Calculated properties

When the (31-2) surface of Ba8Au5 [C2/m] is calculated with DFT (r2SCAN), the surface formation energy is 0.35 J m-2. We ran DFT (r2SCAN) on the (20-21) face of tungsten tetraboride (WB<sub>4</sub>) [P6<sub>3</sub>/mmc] and found that its electron work function is 5.25 eV. We ran DFT (r2SCAN) on Sr2NiWO6 [I4/m] and found that its ρ is 6.99 g/cm³ and its energy relative to competing phases is -28 meV per atom. When Sr2NiWO6 (tetragonal double perovskite, I4/m) is measured, the density is 6.97 g/cm³ (powder, nanostructure, 292 K, X-ray density, nanocrystalline, 49 nm crystallites, XRD Rietveld refinement). We ran DD-r2SCANH with spin-orbit coupling on BaCuFSe [P4/nmm] and found that its DD-r2SCANH minimum direct gap minus fundamental gap is 0.00 eV.